Simulation summary

We ran r2SCAN meta-GGA on FeCo2Ge6 [P-3m1] and found that its formation energy is 0.1 eV per atom.
When SrCu2GeSe4 [Ama2] (compare: mixture) is calculated with DFT (PBEsol), the volume in PBEsol is 23.09 Å³ per atom and the formation energy in PBEsol is -0.691 eV per atom.
We ran r2SCAN+U on Hg2Ni3F15 [P1] and found that its formation energy is -1.6 eV per atom.
When CeSi3 [Pm-3m] is calculated with r2SCAN meta-GGA, the theoretical band gap is 0.0 eV.
When FeTiS2 [P2_1/m] is calculated with DFT (PBE), the bulk modulus is 86 GPa.
We ran DFT (PBE) on MnVF6 [R-3] and found that its largest atomic moment is 4.05 μB, its magnetisation is 0.00 T and its lead of parallel spins over the best other order is -16 meV per magnetic atom.
We ran DFT-LDA on Ba2La3As4 [R-3m] (compare: mixture) and found that its volume in LDA is 33.74 Å³ per atom and its formation energy in LDA is -1.307 eV per atom.
We ran r2SCAN+rVV10 on Mn2TiSn [Fm-3m] and found that its volume is 16 Å³ per atom.
We ran r2SCAN+rVV10 on Cs2MgRu(CN)6 [Fm-3m] and found that its lowest optical vibration at Γ is -31 cm⁻¹ and its highest vibration at Γ, with the longitudinal shift is 2218 cm⁻¹.
When NaTe [I4/mcm] is calculated with r2SCAN meta-GGA, the formation energy is -0.8 eV per atom. In experiments on NaTe (phase not stated), the formation enthalpy is -173.3 kJ/mol, or -0.8981 eV/atom.
When KAg2NbS4 [I-42m] is calculated with r2SCAN+rVV10, the net magnetic moment is 0.0 μB per atom.
When Se8IBr [P1] is calculated with r2SCAN+rVV10, the lattice energy is 194.1 kJ/mol.
When HfZr2Bi3 [Cmcm] is calculated with r2SCAN meta-GGA, the density is 10.89 g/cm³, the energy above competing phases is -9 meV/atom, the cohesive energy is 4.51 eV/atom and the states at Fermi level is 0.57 per eV per atom.
When Li3MgCo4O8 [R-3m] (element: Co) is calculated with PBEsol+U+V, the mean U by linear response is 8.02 eV, the mean V to the ligands by linear response is 0.95 eV and the d share of the valence-band top by PBEsol+U+V is 21 %.
We ran r2SCAN meta-GGA on Zr3IrC [Cmcm] and found that its shear modulus is 69 GPa and its Young's modulus is 183 GPa.
We ran r2SCAN meta-GGA on CuHf2N3 [R-3m] and found that its density is 9.94 g/cm³, its energy above competing phases is 34 meV/atom and its cohesive energy is 6.59 eV/atom.